Simulation summary

formula; symmetry; case; method; remark; base-10 logarithm of the solid solubility of hydrogen at 100 °C in atoms per matrix atom; base-10 logarithm of the solid solubility of hydrogen at 400 °C in atoms per matrix atom; base-10 logarithm of the solid solubility of hydrogen at 800 °C in atoms per matrix atom
W; #229; H–vacancy complex, equilibrium vacancies, 1 bar H2, compound formation excluded; PBEsol on rescaled r²SCAN geometries; "not checked against measurements; it has a very soft mode at the vacancy, so its vibrations are rough"; -41.6; -23.9; -15.7